DFT results

formula  system  functional  remark  adsorbate binding energy (negative = attractive) [eV]  ΔE_ads relative to the clean surface (positive = weaker adsorption) [eV]
CH3 adsorbed on Al/Ni-terminated NiAl(110) precovered with 8.5 CH3 per nm²  0.94 nm² cell  rev-vdW-DF2  this method missed its lab check on clean surfaces  -0.88  0.81